DFT results

[r2SCAN-D4/SMD//B3LYP-D4 with 12 explicit outer waters] electrode reaction [SbCl(OH)5]⁻ + 2 H⁺ + 2 e⁻ = [SbCl(OH)3]⁻ + 2 H2O in water (remark: the method's mean absolute error on like measurements is 0.30 V): standard reduction potential vs. SHE = 0.50 V